Calculated properties

Compound, Symmetry, System, Functional, Remark, Result
wurtzite AlN, P63mc, "complex formed by a Ga substitutional on Al and an Y substitutional on Al, charge +1, spin 1/2, about C1 symmetry, nucleus: Al with 4 N at 1.85 to 1.90 Å, 5.23 Å from the atom with the most spin", DD-PBE0 on HSE06 geometries, -, aluminum-27 nuclear quadrupole coupling eQV_zz/h 2.43 MHz; site spin magnetisation (Voronoi-cell integration) 0.000 electrons
theta-Al2O3, -, "Hf substitutional on Al, charge 0, spin 1/2, on the Al site with 6 O at a mean 1.93 Å, about Cs symmetry, nucleus: Al with 4 O at 1.76 to 1.79 Å, 3.0 Å from the atom with the most spin, mean of 2 alike", DD-PBE0 on HSE06 geometries, "the sign means little, as η is near 1", aluminum-27 nuclear quadrupole coupling eQV_zz/h -5.08 MHz